First-principles data

Si_Ni substitution at the Σ3 (111)[1$\bar{1}$0] STGB in CsCl-type NiAl, areal solute density 1.76 atoms/nm² / DFT (r2SCAN) / minimum Si–Ni separation 2.20 angstrom / minimum Si–Al separation 2.53 angstrom / net Bader charge of the Si solute atom -1.32 e / solute-induced expansion normal to the boundary (relative to the clean boundary) 0.05 angstrom